{"formula": "NH₂ on the bare In₂O₃(111) surface, bixbyite structure", "case": "coverage 0.56 per nm², intact", "xc": "r2SCAN+rVV10", "remark": "a self-trapped state could be lower; the gap nearly closes, so it's sensitive to the cell and method; a bond of the surface opens", "Ec^nl contribution to E_ads [eV]": -0.17, "ΔZPE_ads [eV]": 0.27, "top harmonic vibrational wavenumber of the adsorbate [cm⁻¹]": 3471}
{"formula": "defective α-AlF₃(011̄2) surface with one AlF₃ added as an ad-unit", "case": "reaction Al* + 3 F* + CO(g) → AlF3(CO)(g) at the added Al atom (originally bonded to 5 F), 1.92 nm² cell", "xc": "RPBE//r2SCAN+rVV10", "remark": "not checked against measurements", "overall reaction energy, normalized per atom removed [eV]": 1.31}
{"formula": "cyclo[C(CH₃)(SiI)CHCHCHCH] adsorbate on PtSi(011) with Si termination (axes b < a < c)", "xc": "RPBE//rev-vdW-DF2", "remark": "the same calculation in rev-vdW-DF2 missed its lab check", "formation energy (gas-phase reference states: CH₄, SiH₄, HI, H₂) [eV]": 6.41}
{"formula": "amorphous mixed oxide of indium, gallium and zinc in the atomic proportions 5:1:3", "case": "nearest metal to an H on metal at an O vacancy holding one H (charge +1)", "xc": "HSE06 ΔSCF on r2SCAN geometries", "remark": "not checked against measurements; a learned potential made the glass; without the cell's charged background, about 0.2 eV higher per unit of positive charge", "mean Ga 2p core-level binding-energy shift over 4 Ga sites (relative to the Ga mean in the defect-free film) [eV]": 0.47, "lowest Ga 2p binding energy shift among 4 Ga sites with respect to the Ga average in the defect-free film [eV]": 0.21, "Ga 2p BE shift vs. the defect-free film's Ga mean (highest of 4 sites occupied by Ga) [eV]": 0.76}
{"formula": "Ge", "sg": "Fd-3m", "case": "Bi on Ge's site at the 30° Shockley partial, Burgers vector 1/6⟨112⟩, line along ⟨110⟩, glide plane (111), core structure: glide set, with its core atoms paired along the line, one defect per 16.1 Å of line", "xc": "r²SCAN", "remark": "this method missed its lab check in Si", "binding energy to the dislocation in charge state +1 (positive = attractive) [eV]": 0.29}
{"formula": "Si(110):H (1 H per top Si)", "case": "etch step (*Si)(*SiH)2SiF + HF(g) + HF(g) → (*Si)(*SiH)SiF2 + *SiH2 + HF(g) (HF breaking the Si-Si chain bond, with a second HF as the proton's relay), 1.25 nm² cell", "xc": "transition-state theory on HSE06-D3(BJ)//r2SCAN+rVV10 with a CCSD(T) cluster correction", "remark": "r2SCAN+rVV10 missed its lab check on barriers; a lower path may exist", "base-10 logarithm of the first-order rate constant in s⁻¹ for reaction of the adsorbed reactant at 25 °C": -30.1, "base-10 logarithm of the first-order rate constant in s⁻¹ for reaction of the adsorbed reactant at 250 °C": -12.3, "base-10 logarithm of the first-order rate constant in s⁻¹ for reaction of the adsorbed reactant at 600 °C": -2.9}
{"formula": "hydroxyl-covered hexagonal La₂O₃(0001) (OH coverage 10.0 nm⁻²)", "case": "reaction O-H* + SiMe3(NMe2) → O-SiMe3* + HNMe2 (SiMe3(NMe2) = (dimethylamino)trimethylsilane), 1.20 nm² cell, gas at 10 Pa", "xc": "transition-state theory on optB88-vdW//r2SCAN+rVV10", "remark": "r2SCAN+rVV10 missed its lab check on sticking probabilities; the slab has a lower form; the surface has many forms, and lower ones may exist", "log10(r_net / s⁻¹) per site at 150 °C, competing reactions neglected": -6.1, "log10(r_net / s⁻¹) per site at 250 °C, competing reactions neglected": -5.6, "log10(r_net / s⁻¹) per site at 350 °C, competing reactions neglected": -5.2, "log10(r_net / s⁻¹) per site at 450 °C, competing reactions neglected": -4.9}
{"formula": "beta-silicon nitride", "sg": "P6₃/m", "case": "oxygen-carbon pair (Oᵢ–C(N)), in its lowest form at each charge", "xc": "HSE06", "remark": "the supercell may bias an open shell's anisotropy; not checked against measurements", "formation energy change ΔE_form of the defect in charge state 0 for a -1.5% hydrostatic change in cell volume [meV]": 120, "formation enthalpy change of the defect in charge state 0 with -2% equibiaxial strain in the (001) plane [meV]": 272, "formation energy at -1% strain under [100] uniaxial stress relative to the unstrained crystal, charge state 0, energetically most favourable orientation [meV]": 0, "formation energy at +1% strain under [100] uniaxial stress relative to the unstrained crystal, charge state 0, energetically most favourable orientation [meV]": -78}
{"formula": "conversion of adsorbed MoI₂ and adsorbed hydrogen into adsorbed MoI and adsorbed HI on Mo(321)", "xc": "rev-vdW-DF2", "remark": "this method puts whole depositions too far uphill", "ΔrE for separately adsorbed species [eV]": 2.52}
{"formula": "gas-phase reaction SiH2(NEt2)2 + NH3 → SiH2(NH2)(NEt2) + HNEt2", "xc": "transition-state theory on r2SCAN-D4//PBE0-D3(BJ)", "remark": "not checked against measurements; the barrier from the reactants' complex may be much higher", "decadic logarithm of the rate per molecule (s⁻¹) at T = 200 °C with 100 Pa of the co-reactant": -9.9, "decadic logarithm of the rate per molecule (s⁻¹) at T = 300 °C with 100 Pa of the co-reactant": -7.9, "decadic logarithm of the rate per molecule (s⁻¹) at T = 400 °C with 100 Pa of the co-reactant": -6.4}
{"formula": "amorphous In-Ga-Zn oxide (In:Ga:Zn = 2:1:1)", "case": "O atom (bonded to 4 In; 2.95 Å from the defect) at an O vacancy (charge +2; the missing O was bonded to 3 In and 1 Zn; nearest metals In at 2.2 Å, In at 2.6 Å, Zn at 2.7 Å, In at 2.7 Å and In at 3.3 Å)", "xc": "HSE06 on r2SCAN geometries", "remark": "such values missed their lab check; a learned potential made the glass; includes a lasting rearrangement of the glass", "C_Q(¹⁷O) [MHz]": -2.78}
{"formula": "gas-phase dissociation MoCl3(NCMe) → MoCl3 + MeCN", "case": "NCMe: acetonitrile", "xc": "PBE0-D3(BJ)//ωB97X-D3(BJ)", "remark": "not checked against measurements", "BDE(0 K) [eV]": 0.81}
{"formula": "monoclinic hafnium oxide", "sg": "P2₁/c", "case": "carbon interstitial (Cᵢ), charge +2, C1 symmetry, local vibrational mode: the 3rd highest of 3, mostly of atoms other than the defect's C", "xc": "r²SCAN", "remark": "its lab check passed, but had no case like this; may lie within the host's longitudinal optical band", "harmonic wavenumber [cm⁻¹]": 844, "harmonic vibrational wavenumber after ¹²C → ¹³C isotopic substitution of the defect's C [cm⁻¹]": 841}
{"formula": "aqueous cleavage of the Si-Si bond of SiH3-SiH3 (a cluster model of silicon) by HF with acetic acid", "case": "3 further explicit waters, etchant at 1 mol/L, its parts already together, direct path with no adduct", "xc": "PBE0-D3(BJ)/SMD//B3LYP-D4", "remark": "this method missed its lab check", "ΔG‡ at 25 °C (maximum rise in G from the reactants or any prior minimum) [kJ mol⁻¹]": 110.6, "common logarithm of the transition-state theory (TST) rate per bond per second with 1 molar pre-associated etchant at 25 °C": -6.6}
{"formula": "SiGe (F-43m) with P on 6.25% of the Ge sites (1.5×10²¹ cm⁻³)", "case": "ordered alloy, periodic array of neutral dopants, at the undoped r2SCAN lattice, no spin-orbit coupling", "xc": "LAK on r2SCAN geometries", "remark": "not checked against measurements", "ΔEV on doping (host-core aligned) [eV]": -0.119, "spectral weight PKm(k) of the valence band edge state [%]": 97, "P share of the VB edge [%]": 2.1, "ΔEC on doping (host-core aligned) [eV]": -0.114, "retained spectral weight at the conduction band minimum (CBM) [%]": 97, "fraction of the conduction band edge state on phosphorus [%]": 6.2}
{"formula": "reaction Ru(tmm)(CO)3* → Ru(CO)3* + tmm* on Ru(0001) precovered with 3.1 tmm per nm²", "case": "1.59 nm² cell, tmm: trimethylenemethane", "xc": "RPBE//rev-vdW-DF2", "remark": "only an estimate, as no saddle converged; the reactant is unbound in this method, so this means little", "forward activation barrier from the adsorbed reactant [eV]": 5.64}
{"formula": "a-InGaZnO₄ model prepared by cooling at 3 K/ps", "case": "O atom (bonded to 1 In, 1 Ga and 1 Zn at 1.82 to 2.06 Å), defect-free, quenched sample 2", "xc": "r²SCAN", "remark": "such values missed their lab check; a learned potential made the glass", "C_Q(¹⁷O) [MHz]": 3.68, "electric field gradient asymmetry parameter": 0.15}
{"formula": "gas-phase dissociation Cu(acac)(PH3)⁺ → Cu(PH3)⁺ + acac", "case": "acac: acetylacetonato", "xc": "ωB97M-V//ωB97X-D3(BJ)", "remark": "not checked against measurements; the double hybrid and the other functionals disagree", "E_diss at 0 K [eV]": 2.83}
{"formula": "an adlayer of CH3 on Mo/Si-terminated tetragonal MoSi2(110)", "case": "1.25 nm² cell", "xc": "RPBE//rev-vdW-DF2", "remark": "not checked against measurements; the surface itself rearranges; a forced packing, past saturation", "E_ads per adsorbate at 11.2 nm⁻² (average, negative = bound) [eV]": -0.84, "E_ads per adsorbate at 12.0 nm⁻² (average, negative = bound) [eV]": -0.62}
{"formula": "aqueous equilibrium [SiF2(OH)3]⁻ ⇌ [SiO2F2]²⁻ + H2O + H⁺", "xc": "ωB97M-V/C-PCM//B3LYP-D4 with no outer waters and a literature proton hydration energy", "remark": "the same calculation in ωB97M-V/SMD missed its lab check", "−log Ka at 25 °C": 30.0}
{"formula": "arsenic-substituted Al₀.₆₇Sc₀.₃₃N in the wurtzite structure at an anion-site concentration of 4.17%", "case": "stress-free, one quasi-random Al32Sc16N46As2 cell", "xc": "HSE06", "remark": "not checked against measurements", "unit-cell dimension a [Å]": 3.289, "lattice constant c [Å]": 5.081}
{"formula": "cubic IrAl", "sg": "Pm3̄m", "case": "oxygen interstitial migration, at the highest saddle for diffusion in three dimensions, O next to 2 Al and 1 Ir", "xc": "r²SCAN", "remark": "the real crystal is probably full of vacancies, unlike this ideal one", "ħω of O (softer of two modes perpendicular to the path, fixed host) [meV]": 58, "upper local-mode energy ħω_⊥ of oxygen transverse to the path (frozen host) [meV]": 99}
{"formula": "OSG (SiCOH) with one methyl group per Si atom (modeled as Si₂₂C₂₂O₃₃H₆₆)", "case": "reaction Si-O + NH3 → Si-NH2 + H-O of one molecule with one Si-O bond, at one 1.65 Å bond picked for a low transition state and for a low product, with the attacked Si bonded to 3 O and 1 C, and the leaving O to 2 Si at an angle of 128° to the bond", "xc": "r2SCAN+rVV10", "remark": "this method missed its lab check on reaction energies; the glass is a bond-switching model", "net reaction energy E_rxn (reference: molecule in vacuum and empty glass matrix, negative values favorable) [eV]": -0.11}
{"formula": "a-Al₂O₃ with a surface OH coverage of 7.2 per nm²", "case": "reaction O-H* + Mo(NMe2)4 → O-Mo(NMe2)3* + HNMe2 (Mo(NMe2)4 = tetrakis(dimethylamido)molybdenum) at a full inhibitor layer of aniline (bound by aniline + OH* → C6H6N* + H2O; 4.5 per nm²), 1.11 nm² cell, gas at 10 Pa", "xc": "transition-state theory on r2SCAN+rVV10", "remark": "not checked against measurements; from a constrained structure, not a true saddle; its electronic state is in doubt; one patch of a glass that a learned potential made; other bonds change too; the slab has a lower form; with estimated vibrations", "base-10 logarithm of the Arrhenius A factor for reaction from the adsorbed precursor state in s⁻¹ at 250 °C": 9.4, "base-10 logarithm of the unimolecular rate constant from the adsorbed state in s⁻¹ at 250 °C": -95.7}